{"compound": "α-beryllium oxide", "system": "O-site S (S_O), uncharged", "method": "r2SCAN", "off-center displacement of S [angstrom]": 0.02}